Formula  Case  Functional  Remark  Result
4H-SiC(0001) with a full H monolayer on the surface Si atoms, after 9.2 nm⁻² of the H have been replaced by Br  lateral cell area of 0.98 nm²  r2SCAN+rVV10  a rebuilt layer, which a real surface needn't reach; on the hexagonally stacked one of this polytype's two terraces  mean Bader charge (added Br bonded to 1 Si) -0.70 e; mean Br-Si bond length (added Br bonded to 1 Si) 2.205 Å
a rearranged form of bare C54-TiSi2(001), after adsorbing 11.5 S per nm²  1.57 nm² cell  r2SCAN+rVV10  a rebuilt layer, which a real surface needn't reach  mean Bader charge (added S bonded to 4 Ti) -1.08 e; mean S-Ti bond length (added S bonded to 4 Ti) 2.519 Å